Computed values

When solid Cu(C5H2F7N2)2 (C5H2F7N2 has SMILES N=C(C(F)=C([NH-])C(F)(F)F)C(F)(F)F) (molecular crystal, space group P21/c, Z = 4 in the primitive cell) is calculated with r2SCAN+rVV10//rev-vdW-DF2 (remark: the same calculation in rev-vdW-DF2 missed its lab check on differences between like compounds; melting and decomposition are ignored), the log10 of the vapor pressure in Pa (25 °C) is -7.4, the log10 of the vapor pressure in Pa (50 °C) is -5.5, the log10 of the vapor pressure in Pa (100 °C) is -2.5, the log10 of the vapor pressure in Pa (150 °C) is -0.1 and the sublimation temperature at a vapor pressure of 1 Torr is 487 K.
We ran r2SCAN+rVV10 on the reaction Fe* + NH3(g) → Fe(NH3)* at a top Fe atom (originally bonded to 5 Cl) on (10-14) FeCl2 surface (cell area 1.50 nm²) (remark: not checked against measurements) and found that its reaction energy of the ligand's uptake is -1.09 eV.
We ran hybrid DFT (HSE06) on a near-interface V_Ga at Al2SiO5/GaN(0001) (in GaN, 0.8 Å from interface 1 (GaN (0001), Ga face, against Al2SiO5), 3 N + 1 O neighbours) (remark: one site in one model; the defect moves or rebonds away from this site; includes a wider rearrangement of the stack; not converged with the cell's size; this method missed its lab check) and found that its effective correlation energy U (charge +3) is 1.40 eV and its effective correlation energy U (charge +2) is -0.26 eV.
We ran rev-vdW-DF2 on the formation of CH3* and OH* from CH3OH* on ruthenium (0001) precovered with CH2CHCH2 at an areal density of 2.9 × 10¹⁴ cm⁻² (A = 1.02 nm²) (remark: not checked against measurements) and found that its reaction energy (each species adsorbed separately) is -0.93 eV.
We ran RPBE at r2SCAN's lattice on N on Ga's site in wurtzite GaN (P63mc) (charge +3, Cs symmetry, local vibrational mode: the 2nd highest of 6) and found that its harmonic wavenumber is 922 cm-1.
When a ferroelectric o-phase (Pca21) Hf0.5Zr0.5O2 (001) layer between two grounded Mo (110) contacts (8 cation planes thick, ordered alloy, bcc Mo strained to fit the film, single domain, polarization counted from cubic fluorite, with Ge in place of all the outermost cations at its top interface, at the top electrode) is calculated with PBEsol with a finer k-mesh on r2SCAN+rVV10 geometries (remark: the same calculation in r2SCAN+rVV10 missed its lab check; an interface reacted; includes any change in the interface's bonding), the change in the electron barrier on polarization switching (pointing away from the electrode minus toward it) is 1.50 eV.
We ran PBEsol ΔSCF on r2SCAN+rVV10 geometries on a C atom (in C6H6N; bonded to H and 2 C; one of 5 alike) of the adsorbed product of the step OH* + aniline → NHPh* + H2O on SiO2(101) (α-cristobalite, single SiOH: 4.9 nm⁻²) (coverage = 0.61/nm2) (remark: not checked against measurements; the product may have lower forms) and found that its core-level C 1s binding-energy shift (relative to C bonded to H and 2 C in gaseous aniline, C-C 1.39 to 1.40 Å) is 0.00 eV.
We ran PBEsol ΔSCF on r2SCAN+rVV10 geometries on a surface Ta atom (bonded to 10 Ta, and to 2 F of the adsorbate; level with the adsorbate-free surface's top heavy atom) beside reacted ClF3 (split into Cl (on Ta) and 3 × F (on Ta)) on pristine Ta(110) (coverage = 0.81/nm2) (remark: its lab check passed, but had no case like this; other products may be lower) and found that its core-level Ta 4f7/2 binding energy (from the Fermi level, calibrated to one measured line) is 22.38 eV and its core-level Ta 4f7/2 binding-energy shift (relative to the substrate's own line) is 0.82 eV.
When the reaction Hdmap* → dmap* + H* on Al-terminated Ni2Al3(10-11) (Hdmap: 1-dimethylamino-2-propanol, dmap: 1-dimethylamino-2-propoxide) is calculated with r2SCAN+rVV10//rev-vdW-DF2 (remark: the same calculation in rev-vdW-DF2 missed its lab check), the activation barrier from the adsorbed reactant is 0.29 eV and the energy of the transition state relative to the gas-phase reactant is -1.19 eV.
We ran hybrid DFT (HSE06) on Re_Ti in rutile (titania) (charge 0, spin 3/2, about D2h symmetry, nucleus: Ti with 6 O at 1.93 to 1.99 Å, 3.58 Å from the atom with the most spin, mean of 4 alike) (remark: hardly checked against measurements for such a metal; the orbital term is left out, and may be large) and found that its axial ⁴⁷Ti hyperfine coupling b (A∥ = a + 2b) is -0.21 MHz.
When an O atom (bonded to 2 In, 1 Ga and 1 Zn; 3.07 Å from the defect) at an O vacancy (charge 0; the missing O was bonded to 3 In; nearest metals In at 1.5 Å, In at 2.2 Å, In at 2.6 Å, In at 3.5 Å and Zn at 3.5 Å) in amorphous mixed oxide of indium, gallium and zinc in the atomic proportions 5:1:6 is calculated with HSE06 on r2SCAN geometries (remark: such values missed their lab check; a learned potential made the glass; includes a lasting rearrangement of the glass), the quadrupole coupling C_Q of ¹⁷O is 4.21 MHz.
When the C_O-Sn_Hf complex in m-hafnia (O site surrounded by 3 Hf atoms averaging 2.08 Å away, m_tot(q = +2) = 0 μB, m_tot(q = +1) = 1 μB, q = +1 not in its ground-state configuration) is calculated with DFT (r2SCAN) (remark: it has rearranged away from the named sites; one charge is never the lowest (negative U); this method missed its lab check), the transition level above valence band (+2/+1) is 3.86 eV and the transition level below conduction band (+2/+1) is 0.73 eV.
When a C atom (in a molecule with no bond to the surface; bonded to H and 2 C; one of 2 alike) of intact adsorbed pyrrole on pristine Cu(111) (coverage = 1.14/nm2) is calculated with RPBE ΔSCF on r2SCAN+rVV10 geometries (remark: not checked against measurements; a charge-transfer final state, so the main line may lie higher), the core-level C 1s binding-energy shift (relative to C bonded to H and 2 C in gaseous pyrrole, after adding the adsorbate-free surface's work function) is -0.63 eV.
We ran TASK on r2SCAN geometries on BP (F-43m) at a substitutional Ge doping level of 6.7×10²⁰ cm⁻³ (P-site dopant fraction x = 1.56%) (periodically repeated neutral dopants, lattice constants fixed at the undoped r2SCAN values, no SOC) (remark: not checked against measurements) and found that its shift on doping of the lowest level into which the valence band edge splits is -0.789 eV, its spectral weight of the lowest level into which the valence band edge splits is 7 %, its shift on doping of the second-lowest level into which the valence band edge splits is 0.133 eV and its spectral weight of the second-lowest level into which the valence band edge splits is 92 %.
We ran ωB97X-D3(BJ) on the reactant complex of the gas-phase protolysis AlH(CH3)2 + (CH3)3CNH2 → Al((CH3)3CNH)(CH3)2 + H2 (singlet) and found that its Al-H distance (bond that the reaction breaks) is 1.61 Å, its Al-H Mayer bond order (bond that the reaction breaks) is 0.93, its H-N distance (bond that the reaction breaks) is 1.02 Å, its H-N Mayer bond order (bond that the reaction breaks) is 0.95, its Al-N distance (bond that the reaction forms) is 2.07 Å and its Al-N Mayer bond order (bond that the reaction forms) is 0.49.
We ran r2SCAN+rVV10 + harmonic transition-state theory on rescaled r2SCAN geometries and vibrations on Br migration by the interstitial mechanism in TaC (Fm-3m) (at rest Br takes a site of C and pushes that atom out, under 1 bar each of HBr and H2, as if the solution stayed dilute and no compound formed) (remark: not checked against measurements; the small cell strains the interstitial, raising its energy; the small cell strains the saddle, raising its energy; a lower path may have been missed) and found that its log10 of the permeability in atoms/(m s) (100 °C) is -192.8, its log10 of the permeability in atoms/(m s) (400 °C) is -99.4 and its log10 of the permeability in atoms/(m s) (800 °C) is -56.1.
We ran r2SCAN+rVV10 on the etch step (*Ge)(*Si)(*SiCl)GeCl + H(g) → (*Ge)(*Si)GeHCl + *SiCl• (H• breaking the Ge-Si dimer bond, from the Ge side) on Si0.5Ge0.5(100)-(2×1), with one Cl on each dimer atom (at a site with one Ge that starts bonded to Cl at 2.16, Si at 2.41, Si at 2.47 and Ge at 2.44 Å, whose 2.47 Å bond breaks, 1.22 nm² cell) (remark: not checked against measurements; one random arrangement of the alloy) and found that its reaction energy (from the separated reactants to the product) is -1.24 eV.
When an S atom (bonded to 3 W at 2.36 to 2.38 Å; 3.2 Å from the defect's centre; 1.4 Å into the monolayer WS2 from the other interface) at an S vacancy (charge -1; spin moment 1 μB; 1.5 Å into the monolayer WS2 from the interface) in a stack of a-HfO2 on monolayer WS2 is calculated with r2SCAN ΔSCF on HSE06+D3(BJ) geometries (remark: atoms' shifts narrowly missed their lab check; one small model of the interface; the mean of any spin-split line), the core-level S 2p binding-energy shift (relative to the same atom without the defect) is -0.54 eV.
When the reaction dmap* + HCOOH* → Hdmap* + HCOO* on Ni(111) (Hdmap: 1-dimethylamino-2-propanol, dmap: 1-dimethylamino-2-propoxide) is calculated with rev-vdW-DF2 (remark: this method missed its lab check; no saddle was found on the path), the energy of the proposed path's top above the separately adsorbed reactants is 0.42 eV.
When dissociation of adsorbed SiH2I2 into SiHI2* and H* on Si-terminated TaSi2(10-12) bearing 7.9 CH3O per nm² (A = 1.53 nm²) is calculated with rev-vdW-DF2 (remark: this method missed its lab check on clean surfaces' barriers; the layer has a lower arrangement that the search missed; the surface itself rearranges; counts from the reactant's rearranged layer; the top may be too high, as its layer is in a higher form than the reactant's; the search may have missed a lower arrangement of the layer; may include a further rebuilding of the surface), the energy of the transition state relative to the gas-phase reactant is 1.09 eV.
When EtOH adsorbed on bare rutile GeO2(110) (molecularly adsorbed at 0.93 per nm²) is calculated with r2SCAN+rVV10, the deformation energy of the surface is 0.51 eV, the deformation energy of the adsorbate is 0.19 eV, the interaction energy of the deformed adsorbate and surface is -2.56 eV and the nonlocal dispersion term of the adsorption energy is -0.35 eV.
We ran PBEsol ΔSCF on r2SCAN+rVV10 geometries on an F atom (in CHF2; bonded to C; accepting an H bond from N; one of 2 alike) of reacted CF2 (turned into CHF2 (with H from the slab, on N)) on NH2/H-terminated Si(100)-(2×1) (one of each per dimer, all NH2 on the same side of the dimer row) (coverage = 0.85/nm2) (remark: not checked against measurements; other products may be lower) and found that its core-level F 1s binding-energy shift (relative to F bonded to C in gaseous CF2) is -4.52 eV.
When the aqueous cleavage of the Ge-Ge bond of Ge(GeH3)(OH)F-GeH3 (a cluster model of germanium) by F⁻ (3 further explicit waters, etchant at 1 mol/L, associative path) is calculated with r2SCAN-D4/SMD//B3LYP-D4 (remark: this method missed its lab check; the change with temperature is unreliable; ωB97M-V's barriers for Ge and SiGe are far above those from measured etch rates), the log10 of the Eyring rate per bond in s⁻¹ (80 °C, 1 mol/L of etchant) is -6.8.
When CH3CH2I adsorbed on Mo(110) in the presence of 1.7 preadsorbed ethylbenzene molecules per nm² (1.75 nm² cell, PhEt: ethylbenzene) is calculated with RPBE//rev-vdW-DF2 (remark: the same calculation in rev-vdW-DF2 missed its lab check on clean surfaces; the search may have missed a lower arrangement of the layer; the clean surface's cell may differ in width), the change in adsorption energy from the clean surface (positive if weaker) is 0.32 eV.
We ran r2SCAN with a full core hole on an O atom (neighbours In at 2.04 Å (which has 5 O), In at 2.12 Å (6 O), In at 2.21 Å (6 O)) in non-crystalline In-Ga oxide of metal composition In:Ga = 3:1 (pristine, quenched model 8, 1 eV broadening, energies calibrated against the measured ZnO peak) (remark: such values missed their lab check; a learned potential made the glass) and found that its onset of the O K-edge absorption (where the cross-section reaches 0.25 Mb) is 531.00 eV, its centroid of the O K-edge absorption (over 528 to 548 eV) is 538.32 eV, its peak energy of the O K-edge absorption (1st of 3 peaks) is 532.9 eV, its peak energy of the O K-edge absorption (2nd of 3 peaks) is 537.5 eV and its peak energy of the O K-edge absorption (3rd of 3 peaks) is 545.5 eV.
We ran RPBE//rev-vdW-DF2 on the reaction SiH3CH3* → CH3* + SiH3* on Ni/Si-terminated NiSi(111) precovered with 1.9 dmap per nm² (1.54 nm² cell, dmap: 1-dimethylamino-2-propoxide) (remark: an adsorbed state may be short-lived; the layer has a lower arrangement that the search missed; a lower path, on which other bonds change too, may exist; the reactant is unbound in this method, so this means little) and found that its activation barrier from the adsorbed reactant is 2.57 eV.
We ran DFT (r2SCAN) on a water interstitial (H2O or 2 OH) in amorphous In-Ga-Zn oxide of atomic ratio In:Ga:Zn = 1:4:1 (at a site beside a void where it rests at charge 0 as two hydroxyls, with O bonded to Zn at 2.01 Å, Zn at 2.08 Å, In at 2.17 Å, and O bonded to Ga at 1.98 Å, Ga at 1.98 Å) (remark: a learned potential made the glass; not checked against measurements, and a related check on crystals missed; one site in one model) and found that its energy as two hydroxyls less that as the whole molecule is -0.07 eV.
When the gas-phase protolysis MoH2Cp2 + CH3CH2OH → MoH(CH3CH2O)Cp2 + H2 is calculated with transition-state theory with Eckart tunneling on PW6B95-D3(BJ)//ωB97X-D3(BJ) (remark: the same calculation in ωB97M-V missed its lab check on rates), the log10 of the rate constant in cm³ molecule⁻¹ s⁻¹ (100 °C, high-pressure limit) is -44.6, the log10 of the rate constant in cm³ molecule⁻¹ s⁻¹ (200 °C, high-pressure limit) is -38.4, the log10 of the rate constant in cm³ molecule⁻¹ s⁻¹ (300 °C, high-pressure limit) is -34.2 and the log10 of the rate constant in cm³ molecule⁻¹ s⁻¹ (400 °C, high-pressure limit) is -31.2.
We ran ωB97M-V//ωB97X-D3(BJ) on the gas-phase dissociation Mg(NH2)(NHtBu)⁺ → Mg(NH2)⁺ + NHtBu (remark: not checked against measurements) and found that its dissociation energy at 0 K is 2.88 eV.
We ran rev-vdW-DF2//r2SCAN+rVV10 on acetylacetone (enol) adsorbed on bare monoclinic ZrO2(001) (coverage 0.93 per nm², reacted: split into C5H7O2 (on Zr) and H (on O), 1 O-H bond opened) (remark: the surface is metastable, as it has a lower form; other products may be lower) and found that its reactive adsorption energy from the gas (negative if exothermic) is -3.42 eV.
We ran LC-ωPBE-D3(BJ)/SMD//B3LYP-D4 with no outer waters on the aqueous conversion of [La(C2H3O2)2(H2O)5]⁺ (distorted capped square antiprismatic, singlet, ligand bound by 4 carboxyl O) to [La(C2H3O2)2(H2O)7]⁺ (capped square antiprismatic, singlet, ligand bound by 2 carboxyl O) (balanced by liquid water; ligand, in any protonation state: acetate) (remark: not checked against measurements) and found that its standard Gibbs energy change at 25 °C is 24.8 kJ/mol.
When the reaction Al(CH3CH(CH2)CH3)2(Cp)* → Al(CH3CH(CH2)CH3)(Cp)* + CH3CH(CH2)CH3* on Al-terminated NiAl(100) is calculated with RPBE//rev-vdW-DF2 (remark: a bond is so stretched that an adsorbate may be little more than its pieces; an adsorbate's ring lies on the surface, and has nearly left its metal), the activation barrier from the adsorbed reactant is 0.91 eV.